Simulation summary

gas-phase reaction RhCp(cod) + H2 → RhH(cod) + CpH, cod: 1,5-cyclooctadiene / ωB97M(2)//PBE0-D3(BJ) (remark: not checked against measurements) / heat of reaction at 298 K (ΔH, negative if exothermic): 240.4 kJ mol⁻¹
single gas-phase pair of neutral Li and Na atoms, lowest electronic state found, head-on collision, by centre-of-mass energy / scalar-relativistic MP2 (remark: not checked against measurements) / minimum interatomic separation R$_{min}$ in a collision at 1 eV: 1.787 Å / minimum interatomic separation R$_{min}$ in a collision at 3 eV: 1.422 Å / minimum interatomic separation R$_{min}$ in a collision at 10 eV: 1.046 Å / minimum interatomic separation R$_{min}$ in a collision at 30 eV: 0.794 Å / minimum interatomic separation R$_{min}$ in a collision at 100 eV: 0.553 Å / minimum interatomic separation R$_{min}$ in a collision at 300 eV: 0.332 Å
clean Si(100)-p(2×2) with buckled dimers, I atom (bonded to Si of the surface) of reacted TiI4 (split into I3Ti (on Si) and I (on Si)), coverage 0.85 per nm² / HSE06 ΔSCF on r2SCAN+rVV10 geometries (remark: its lab check passed, but had no case like this; other products may be lower) / iodine 3d5/2 ionisation energy referred to the adsorbate-free surface's vacuum level after calibration against a single measured line: 624.38 eV
polar o-ZrO$_{2}$ with 3.12% of the cations replaced by Mg and 1.56% of the O sites left vacant as compensation, stress-free, one quasi-random Zr31MgO63 cell, uniform polarization reversal with the polar and spacer layers swapping roles / DFT (PBEsol) (remark: not checked against measurements) / ferroelectric switching barrier: 40.4 meV per formula unit / ΔE(reversed − initial), same dopant site occupancy: 19.6 meV per formula unit / P$_{s}$ along c (ΔP/2): 50.3 μC cm⁻²